WC gives the point defect W_K in KTaO3 in Pm-3m, no. 221 (on 1 of 8 sublattice sites) (remark: doubtful: the moment doesn't fit the electron count, so bands are partly filled on this k-mesh) a net μ_spin per cell of 3.798 Bohr magnetons and a largest on-site spin moment of 2.547 Bohr magnetons.
r2SCAN gives the neutral point defect Al_Cu (site 3 of 3) in Ca2Cu4AlGe3 in P-4m2, no. 115 (30 atoms/cell) (remark: doubtful) an electronic density of states near the Fermi level (within about 0.4 eV) of 0.325 states/eV per atom.